Calculated properties

Q: What does HSE06 give for orthorhombic YScGaN3 (yttrium scandium gallium nitride) in Imm2, No. 44 (pressure: 5 GPa)?
A: The theoretical lowest direct band-gap energy E_dir is 2.729 eV.

Task: estimate the r2SCAN+D3(BJ) result for triclinic C10H6Cl2AgI4N2 in P-1, No. 2.
Answer: ρ_calc 3.114 g/cc, average distance from each atom to its closest neighbor 1.463 Å, a 6.675 Å, b-axis length 8.661 Å, c 8.922 Å and average nearest-neighbor distance at the 2-coordinate Ag site 2.186 Å

Q: What does SOGGA give for cubic NiRhTe (nickel rhodium telluride) in F-43m, No. 216?
A: The lowest optical-branch frequency at the BZ center (negative for an imaginary mode) is 155.5 cm^-1.

Q: What does LDA give for orthorhombic Li2NaTaSe2S2 in Fmm2, No. 42 (remark: doubtful: it includes the strain energy of another functional's geometry)?
A: The formation energy per atom is -1.07 eV atom⁻¹.

Task: estimate the r2SCAN+rVV10 result for monoclinic SrClI in C2/m, No. 12 (same cell size and shape as CaClI).
Answer: theoretical band gap 4.32 eV

Task: estimate the HSE06 result for tetragonal CuAlTe2 (copper aluminum telluride) in I-42d, No. 122 (-2.25% strain along the [001] axis, no transverse cell relaxation).
Answer: theoretical lowest direct band-gap energy E_dir 2.248 eV and orientationally averaged effective hole mass (harmonic average) 0.314 m0
In the lab, unstrained CuAlTe2 (I-42d) shows a band gap of 2.06 eV (approximate).

Q: What does AM05 give for monoclinic Mn2Pd3Ni intermetallic in C2/m, No. 12?
A: The net magnetization is 1.54 μB/atom.

Task: estimate the rVV10 result for CH7N7O4 in Pc (-2% biaxial strain in the (001) plane).
Answer: energy relative to the unstrained structure 0.396 meV per atom and average in-plane normal stress (+ tensile, − compressive) -0.365 GPa

Q: What does HSE06 give for monoclinic Cd2SnSe3S in Cm, No. 8 (+1.2% uniaxial strain parallel to [001])?
A: The first-shell Cd bond distance (max.) is 2.674 Å and the ⟨ε_⊥⟩ is -0.321 %.

Q: What does PBEsol give for LiNbO3-type TiMnO3 (remark: not the ground state)?
A: The net magnetization is 1.00 μB/atom.

Q: What does HSE06 give for YInMn2O7 in Imma?
A: The volume is 10.6 Å³/atom.

Q: What does PET-MAD-S 1.6 (machine-learned potential) give for tetragonal AlB4N5 in I-4, No. 82?
A: The lowest optical-branch frequency at the BZ center (negative for an imaginary mode) is 463.1 cm^-1.

Q: What does WC give for trigonal InGaAsSb in P3m1, No. 156?
A: The volume is 28.5 Å³/atom.

Q: What does r2SCAN give for orthorhombic NbPdSi (niobium palladium silicide) in Pnma, No. 62?
A: The volume is 15.1 Å³/atom.

Q: What does HSE06+D3(BJ) give for monoclinic C12H12S4 in P21/c, No. 14 (pressure: 2 GPa)?
A: The theoretical lowest direct band-gap energy E_dir is 2.138 eV and the orientationally averaged effective hole mass (harmonic average) is 0.703 m0.

Q: What does HSE06 give for rhombohedral In7GaP5Sb3 in R3m, No. 160 (+0.75% (0001) biaxial strain)?
A: The energy relative to the unstrained structure is 1.228 meV per atom and the average in-plane normal stress (+ tensile, − compressive) is 0.918 GPa.